CdHgZn2Se4 (space group Cm) (-2% uniaxial strain along [100]) was studied in DFT-HSE06, where its longest center-to-vertex distance in the Cd coordination polyhedron equals 2.640 Å and its average strain perpendicular to the loading direction equals 0.655 %.

PbCd4Se5 (space group Imm2) was studied in DFT-HSE06, where its longest center-to-vertex distance in the Cd coordination polyhedron equals 2.713 Å.

Cd2Hg3STe4 (space group Cm) (-2.4% uniaxial strain along [010]) was studied in DFT-r2SCAN, where its longest center-to-vertex distance in the Cd coordination polyhedron equals 2.858 Å and its average strain perpendicular to the loading direction equals 0.814 %.

Within DFT-HSE06, Cd3Zn2Se3STe (space group Cm) (-1% uniaxial strain along [010]) is found to have a longest center-to-vertex distance in the Cd coordination polyhedron of 2.806 Å and an average strain perpendicular to the loading direction of 0.304 %.

CdHg3ZnSe5 (space group Imm2) was studied in DFT-r2SCAN, where its longest center-to-vertex distance in the Cd coordination polyhedron equals 2.647 Å.

Within DFT-HSE06, Ca2Cd3Se4Te (space group Cm) (+1.5% uniaxial strain along [100]) is found to have a longest center-to-vertex distance in the Cd coordination polyhedron of 3.067 Å and an average strain perpendicular to the loading direction of -0.413 %.

Within DFT-r2SCAN, Pt6CdAg3 (space group Pm) (+2.25% biaxial strain in the (010) plane) is found to have a longest center-to-vertex distance in the Cd coordination polyhedron of 2.946 Å and a lattice strain Δd/d_0 of the (010) planes of -1.706 %.

Within DFT-HSE06, Cd3S2Se (space group Immm) (at 1.5 GPa) is found to have a longest center-to-vertex distance in the Cd coordination polyhedron of 2.812 Å and a relative volume variation of -1.869 %.

Within DFT-HSE06, Cs2K2Cd4AsP3 (space group Cm) (at 0.5 GPa) is found to have a longest center-to-vertex distance in the Cd coordination polyhedron of 2.615 Å and a relative volume variation of -1.839 %.

Ti10CdIn (space group C2/m) (-2% uniaxial strain along [100]) was studied in DFT-r2SCAN, where its longest center-to-vertex distance in the Cd coordination polyhedron equals 2.988 Å and its average strain perpendicular to the loading direction equals 0.832 %.

Within DFT-r2SCAN, CdZnSeTe (space group Pmm2) (+1% biaxial strain in the (001) plane) is found to have a longest center-to-vertex distance in the Cd coordination polyhedron of 2.805 Å and a lattice strain Δd/d_0 of the (001) planes of -1.297 %.